Simulation summary

DFT-r2SCAN run on SnRu2Mg [Fm-3m] finished: Curie point temperature = 53 K, TMF = 69 K, Curie–Weiss temperature = 69 K
DFT-r2SCAN run on Sc6ZnAs2 [P-62m] finished: Curie point temperature = 726 K, magnon stiffness = 627 meV Å², Aex = 8.5 pJ/m
DFT-r2SCAN run on Fe3TeO8 [P2] finished: Curie point temperature = 349 K, TMF = 527 K, magnon stiffness = 342 meV Å², Aex = 4.4 pJ/m
DFT-r2SCAN run on ZnRh2V [Fm-3m] finished: Curie point temperature = 131 K, TMF = 139 K, Curie–Weiss temperature = 139 K, spin-wave bandwidth = 56 meV
DFT-r2SCAN run on YMg4Co [Pmma] finished: Curie point temperature = 205 K, TMF = 271 K, Curie–Weiss temperature = 271 K
DFT-r2SCAN run on Mn4V3Nb [Pmmm] (remark: may be wrong, to judge by measurements) finished: Curie point temperature = 2500 K, TMF = 3440 K, Curie–Weiss temperature = -5590 K, spin-wave bandwidth = 907 meV, magnon stiffness = 8180 meV Å², Aex = 52 pJ/m
DFT-r2SCAN run on MnNbZr [I4mm] finished: Curie point temperature = 868 K, TMF = 1120 K, Curie–Weiss temperature = 1120 K, spin-wave bandwidth = 384 meV, magnon stiffness = 867 meV Å², Aex = 15 pJ/m
DFT-r2SCAN run on IrZrSr2O6 [Fm-3m] finished: Curie point temperature = 215 K, TMF = 320 K, Curie–Weiss temperature = 320 K, spin-wave bandwidth = 240 meV